DFT results

compound  functional  d_min (film–substrate) [Å]  interface dipole potential [eV]
Fm-3m LaSe(100) on an I-42d MgGeAs2(110) substrate, coincidence cell 2  r2SCAN+rVV10  2.93  -1.92